DFT results

HSE06 predicts that a regular As-As bond with added H near the interface of Al2O3 on As-terminated In0.5Ga0.5As(001) (1.2 Å into the In0.5Ga0.5As from interface 1, the upper As-terminated (001) face of In0.5Ga0.5As against Al2O3) (remark: one site in one model; this method missed its lab check) has an isotropic As-75 hyperfine coupling of the atom with the most spin (charge state +2) of 101.5 MHz.